Formula & Case & Theory & Remark & Result \\
\hline
α-cristobalite SiO$_2$(101) surface with a single-silanol density of 4.9 nm⁻² & reaction O-Sn(NMe2)3* + O3 → O-Sn(NMe2)2(NMeCH2-OOOH)* (oxidant's insertion; following O-H* + Sn(NMe2)4 → O-Sn(NMe2)3* + HNMe2; the grafted Sn is bonded to one O of the surface), surface supercell of 1.63 nm² & transition-state theory on RPBE//r²SCAN+rVV10 & not checked against measurements; a higher saddle may lie on the way; a lower path may exist; one determinant describes ozone poorly & log10 of the rate of crossing the barrier in s⁻¹ (from the gas at 1 Torr, per free site, 300 °C) 2.2; log10 of the rate of crossing the barrier in s⁻¹ (from the gas at 1 Torr, per free site, 400 °C) 2.1 \\
otherwise H-covered Si(001)-2×1 with rebonded SB steps & reaction SiH3CH3(g) → SiH2CH3* + H* (dissociative adsorption) at two neighbouring rebonded atoms at a step's foot (bare Si and bare Si), 4.73 nm² cell & transition-state theory on RPBE//r²SCAN+rVV10 & r2SCAN+rVV10 missed its lab check on barriers; the saddle may be that of another motion & log10 of the rate of crossing the barrier in s⁻¹ (from the gas at 1 Torr, per free site, 400 °C) 0.7; log10 of the rate of crossing the barrier in s⁻¹ (from the gas at 1 Torr, per free site, 600 °C) 1.1; log10 of the rate of crossing the barrier in s⁻¹ (from the gas at 1 Torr, per free site, 800 °C) 1.4; log10 of the rate of crossing the barrier in s⁻¹ (from the gas at 1 Torr, per free site, 1000 °C) 1.6 \\
hydroxylated α-Al$_2$O$_3$(0001) with 15.3 bridging OH/nm² & reaction O-H* + SiH4 → O-SiH3* + H2 (first ligand exchange), surface supercell of 1.37 nm² & transition-state theory on HSE06-D3(BJ)//r²SCAN+rVV10 & r2SCAN+rVV10 missed its lab check on barriers & log10 of the rate of crossing the barrier in s⁻¹ (from the gas at 1 Torr, per free site, 100 °C) -13.6; log10 of the rate of crossing the barrier in s⁻¹ (from the gas at 1 Torr, per free site, 200 °C) -10.2; log10 of the rate of crossing the barrier in s⁻¹ (from the gas at 1 Torr, per free site, 300 °C) -8.1; log10 of the rate of crossing the barrier in s⁻¹ (from the gas at 1 Torr, per free site, 400 °C) -6.5; log10 of the rate constant of crossing the barrier in s⁻¹ (from the adsorbed state, 100 °C) -8.5; log10 of the rate constant of crossing the barrier in s⁻¹ (from the adsorbed state, 200 °C) -4.4 \\
Ge(111)-H surface & reaction SiH4(g) + H* → SiH3* + H2(g) (exchange with a surface group; the molecule's Si atom gives one of its own H atoms to the leaving group, and takes the surface's) at a surface Ge atom, surface supercell of 1.25 nm² & transition-state theory on r²SCAN+rVV10 & not checked against measurements & log10 of the rate of crossing the barrier in s⁻¹ (from the gas at 1 Torr, per free site, 300 °C) -14.0; log10 of the rate of crossing the barrier in s⁻¹ (from the gas at 1 Torr, per free site, 400 °C) -11.0; log10 of the rate of crossing the barrier in s⁻¹ (from the gas at 1 Torr, per free site, 500 °C) -8.8 \\
clean Si(001)-(2×1) with a single substitutional C in the top layer, at the nearest equivalent site not directly bonded to the reaction site & reaction GeH4(g) → GeH3* + H* (dissociative adsorption) at the two atoms of one dimer (bare Si and bare Si), surface supercell of 2.36 nm² & transition-state theory on RPBE//r²SCAN+rVV10 & r2SCAN+rVV10 missed its lab check on barriers & log10 of the rate of crossing the barrier in s⁻¹ (from the gas at 1 Torr, per free site, 400 °C) 0.5; log10 of the rate of crossing the barrier in s⁻¹ (from the gas at 1 Torr, per free site, 600 °C) 1.1; log10 of the rate of crossing the barrier in s⁻¹ (from the gas at 1 Torr, per free site, 800 °C) 1.5; log10 of the rate of crossing the barrier in s⁻¹ (from the gas at 1 Torr, per free site, 1000 °C) 1.8 \\
Si0.5Ge0.5(100), with OH on each dimer's Si and H on its Ge, on alternate sides of the row & etch step (*Ge)2(*GeH)Si(OH) + HCl(g) → (*Ge)2(*GeH)SiCl + H2O(g) (HCl replacing OH), at the Si that starts bonded to O at 1.66, Ge at 2.39, Ge at 2.39 and Ge at 2.46 Å, whose 1.66 Å bond breaks, 1.22 nm² cell & transition-state theory on HSE06-D3(BJ)//r²SCAN+rVV10 & r2SCAN+rVV10 missed its lab check on barriers; one random arrangement of the alloy & log10 of the rate of crossing the barrier in s⁻¹ (from the gas at 1 Torr, per free site, 25 °C) -5.4; log10 of the rate of crossing the barrier in s⁻¹ (from the gas at 1 Torr, per free site, 250 °C) -2.1; log10 of the rate of crossing the barrier in s⁻¹ (from the gas at 1 Torr, per free site, 600 °C) -0.2; log10 of the rate constant of crossing the barrier in s⁻¹ (from the adsorbed state, 25 °C) -2.5; log10 of the rate constant of crossing the barrier in s⁻¹ (from the adsorbed state, 250 °C) 3.8; log10 of the rate constant of crossing the barrier in s⁻¹ (from the adsorbed state, 600 °C) 7.2 \\
β-phase Si$_3$N$_4$ (0001) surface functionalized with NH$_2$ at 6.0 groups/nm² and NH at 6.0 groups/nm² & etch step (*N)HfF3 + H2O(g) → *NH + HfF3(OH)(g) (H2O breaking the last Hf-N back bond; once the site has reacted with 2 HF; Hf in place of the reacting Si atom; the site also has a dative bond to *NH2), in-plane cell area of 1.50 nm² & transition-state theory on r²SCAN+rVV10 & this method missed its lab check on barriers; the products lie above the transition state & log10 of the rate of crossing the barrier in s⁻¹ (from the gas at 1 Torr, per free site, 25 °C) 0.5; log10 of the rate of crossing the barrier in s⁻¹ (from the gas at 1 Torr, per free site, 250 °C) 0.7; log10 of the rate of crossing the barrier in s⁻¹ (from the gas at 1 Torr, per free site, 600 °C) 0.9; log10 of the rate constant of crossing the barrier in s⁻¹ (from the adsorbed state, 25 °C) 2.9; log10 of the rate constant of crossing the barrier in s⁻¹ (from the adsorbed state, 250 °C) 6.9; log10 of the rate constant of crossing the barrier in s⁻¹ (from the adsorbed state, 600 °C) 9.0 \\
clean Si(001)-(2×1) with a single substitutional Sn in the top layer, at the nearest equivalent site not directly bonded to the reaction site & reaction SiH3CH3(g) → SiH2CH3* + H* (dissociative adsorption) at the two atoms of one dimer (bare Si and bare Si), surface supercell of 2.36 nm² & transition-state theory on RPBE//r²SCAN+rVV10 & r2SCAN+rVV10 missed its lab check on barriers & log10 of the rate of crossing the barrier in s⁻¹ (from the gas at 1 Torr, per free site, 400 °C) -1.2; log10 of the rate of crossing the barrier in s⁻¹ (from the gas at 1 Torr, per free site, 600 °C) -0.5; log10 of the rate of crossing the barrier in s⁻¹ (from the gas at 1 Torr, per free site, 800 °C) 0.1; log10 of the rate of crossing the barrier in s⁻¹ (from the gas at 1 Torr, per free site, 1000 °C) 0.4 \\
H-terminated AlN(0001) apart from the reaction site & reaction GaH(g) + NH2* → NH(GaH2)* (insertion in a surface bond) at a surface Al atom, three-quarters of the surface atoms H-terminated, an adjacent Al among them, A = 1.00 nm² per cell & transition-state theory on RPBE//r²SCAN+rVV10 & not checked against measurements; a lower path may exist; the surface rearranged as it relaxed & log10 of the rate of crossing the barrier in s⁻¹ (from the gas at 1 Torr, per free site, 1100 °C) -0.3; log10 of the rate of crossing the barrier in s⁻¹ (from the gas at 1 Torr, per free site, 1350 °C) 0.3; log10 of the rate of crossing the barrier in s⁻¹ (from the gas at 1 Torr, per free site, 1600 °C) 0.7; log10 of the rate constant of crossing the barrier in s⁻¹ (from the adsorbed state, 1100 °C) 3.6; log10 of the rate constant of crossing the barrier in s⁻¹ (from the adsorbed state, 1350 °C) 5.1; log10 of the rate constant of crossing the barrier in s⁻¹ (from the adsorbed state, 1600 °C) 6.3 \\
fluorinated β-Ga2O3(010), with 2.9 terminal F and 8.7 bridging F per nm² & etch step HF(g) → F (on 1 Ga) + H (on 1 O) (HF splitting its H-F bond, starting over Ga and O), in-plane cell area of 1.37 nm² & transition-state theory on rev-vdW-DF2//r²SCAN+rVV10 & not checked against measurements; a higher saddle may lie on the way; the surface is metastable, as it has a lower form & log10 of the rate of crossing the barrier in s⁻¹ (from the gas at 1 Torr, per free site, 600 °C) 3.3; log10 of the rate constant of crossing the barrier in s⁻¹ (from the adsorbed state, 25 °C) -3.0; log10 of the rate constant of crossing the barrier in s⁻¹ (from the adsorbed state, 250 °C) 3.9; log10 of the rate constant of crossing the barrier in s⁻¹ (from the adsorbed state, 600 °C) 7.6 \\